- gaseous TMCTS, name: 2,4,6,8-tetramethylcyclotetrasiloxane: binary-encounter-Bethe (BEB) theory on G0W0 levels//ωB97X-D3(BJ) (remark: not checked against measurements) Maxwellian EII rate coefficient at kT_e = 2 eV 4.3e-16 m³/s, Maxwellian EII rate coefficient at kT_e = 3 eV 4.4e-15 m³/s, Maxwellian EII rate coefficient at kT_e = 5 eV 3.4e-14 m³/s, Maxwellian EII rate coefficient at kT_e = 10 eV 2e-13 m³/s
- (101) face of α-cristobalite (SiO2) bearing 4.9 single silanols (≡Si–OH) per square nanometre, reaction Zn-O-H* + InMe3 → Zn-O-InMe2* + CH4 (next cycle's ligand exchange; following O-H* + ZnMe2 → O-ZnMe* + CH4 and then O-ZnMe* + H2O → O-Zn(OH)* + CH4; the grafted Zn is bonded to one O and one OH of the surface), in-plane supercell area of 1.63 nm²: HSE06-D3(BJ)//r²SCAN+rVV10 with a ωB97M-V cluster correction (remark: r2SCAN+rVV10 missed its lab check on barriers; a lower path may exist) energy of the transition state with respect to the infinitely separated reactants 0.06 eV
- Aurivillius-phase Ta2Bi2SrO9 (space group #36), Fe-for-Ta substitution: hybrid DFT (HSE06) (remark: this charge state isn't settled) d_min(Fe–O), q = +3 1.74 Å, displacement of Fe from the lattice site in charge state +3 0.30 Å
- Zn cluster of 4 atoms on the hydroxylated α-Al2O3(0001) surface, with 15.3 bridging OH per nm², non-reacted adsorption configuration: rev-vdW-DF2 (remark: the same calculation in r2SCAN+rVV10 missed its lab check; the flat form isn't level) energy difference between heaped or upright and flat-lying structures (former minus latter) -0.31 eV